DFT results

C2H8IN (C2/m), under 4.5 GPa by HSE06+D3(BJ) -> V/N 9 Å³ per atom